DFT results

[r²SCAN] aluminum nitride (AlN) (P6_3mc), ordered alloy with Zn substituting for 1 of 8 Al atoms, hexagonal wurtzite, P3m1-symmetric Al7ZnN8 cell with no net charge, shear deformation in the (10-10)[-12-10] system, otherwise stress-free: strain energy at 21% shear strain = 132.7 meV per atom, strain energy at 23.3% shear strain = 158.5 meV per atom, strain energy at 24.5% shear strain = 172.7 meV per atom, strain energy at 26.2% shear strain = 192.5 meV per atom, strain energy at 28% shear strain = 211.5 meV per atom
[r²SCAN] gallium(III) arsenide (GaAs) (F-43m), (111) equi-biaxial tensile straining with free Poisson relaxation perpendicular to the plane: strain energy at 24% biaxial strain = 732.0 meV per atom
[r²SCAN] SiO2 (P3121), α-quartz structure, in hydrostatic tension (remark: the structure may change to another form before the highest stress): E_strain at 10% mean linear strain = 256.9 meV per atom, E_strain at 12% mean linear strain = 396.7 meV per atom, E_strain at 14% mean linear strain = 560.1 meV per atom, E_strain at 16% mean linear strain = 743.0 meV per atom, E_strain at 18% mean linear strain = 941.7 meV per atom, E_strain at 18.5% mean linear strain = 993.4 meV per atom